Simulation summary

[PBEsol ΔSCF on r²SCAN+rVV10 geometries] amorphous HfO2 bearing 6.7 fluorine atoms per square nanometer, surface Hf atom (bonded to 4 O and 2 F, and to Cl of the adsorbate; 3.3 Å below the adsorbate-free surface's top heavy atom) beside reacted SiCl4 (split into Cl3Si (on O) and Cl (on Hf)), adsorbate coverage of 0.84 per nm² (remark: its lab check passed, but had no case like this; one small patch, and a learned potential made the glass; the surface is metastable, as it has a lower form; its calibration, in a metal, may not carry over; other products may be lower; less sure for a transition metal in a compound): binding energy Eb of the hafnium 4f7/2 level with respect to the vacuum level of the surface without adsorbates (calibrated to one measured line) = 22.10 eV